DFT results

* Mn2Pd6Cu (space group No. 136): r2SCAN C11 265 GPa, C12 82.0 GPa, C13 138 GPa, C33 199 GPa, C44 82.5 GPa, C66 26.9 GPa